Computed values

formula & space group & case & method & result \\
\hline
trigonal HfSnPtS$_6$ (hafnium tin platinum sulfide) & P3m1, trigonal & - & LDA & reciprocal of the direction-averaged inverse hole effective mass 1.293 m_e \\
triclinic C$_{12}$H$_{12}$N$_2$Te$_2$ & P-1, triclinic & at 3 GPa & r2SCAN+D3(BJ) & V/N 9.6 A^3/atom \\
monoclinic HgSb$_2$SeSCl$_2$ & Cm, monoclinic & biaxial ε$_∥$ = -1%, (100) plane & r2SCAN & V/N 28.7 A^3/atom \\
cubic Pt$_7$Pd intermetallic & Fm-3m, cubic & at 12 GPa & PBEsol & V/N 14.3 A^3/atom \\
Cd2Zn4S5Te & P3 & -3% biaxial strain in the (0001) plane & HSE06 & computed minimum direct band gap 2.611 eV \\
orthorhombic Mg$_2$MoO$_5$ (magnesium molybdenum oxide) & Cmcm, orthorhombic & - & vdW-DF & computed minimum direct band gap 2.092 eV \\
cubic NaAg$_3$HfTe$_4$ (sodium silver hafnium telluride) & P-43m, cubic & - & AM05 & incompressibility 30 GPa \\
rhombohedral BaLaBiZrO$_6$ & R3, rhombohedral & - & r2SCANh & computed band-gap energy 4.40 eV \\
orthorhombic Mg$_2$AgAlS$_4$ (magnesium silver aluminum sulfide) & Ama2, orthorhombic & - & PET-MAD-S 1.6 (machine-learned potential) & transverse sound velocity v$_t$ of the polycrystalline aggregate 2.630 km s⁻¹; Θ$_D$ (elastic) 314.2 K \\
orthorhombic VCo$_4$Ga$_3$ intermetallic & Cmcm, orthorhombic & - & PBEsol & a-axis length 5.636 Å; b 11.44 Å; lattice constant c 5.696 Å; density ρ 8.967 g/cm^3; average nearest-neighbor distance ⟨d$_{NN}$⟩ 2.442 Å; shortest center-to-vertex distance in the V coordination polyhedron 2.435 Å \\
tetragonal MnFe$_7$ intermetallic & I4/mmm, tetragonal & - & MEAM (force field) & Voigt–Reuss–Hill shear modulus 83.45 GPa; Hill Young's modulus E$_H$ 214.2 GPa; elastic stiffness coefficient c$_{11}$ 294.3 GPa; elastic stiffness coefficient c$_{12}$ 68.41 GPa; elastic stiffness coefficient c$_{13}$ 130.5 GPa; elastic stiffness coefficient c$_{33}$ 235.0 GPa \\
monoclinic C$_{34}$H$_{22}$S$_4$ & C2/m, monoclinic & at 0.5 GPa & rVV10 & reciprocal of the direction-averaged inverse hole effective mass 1.145 m_e \\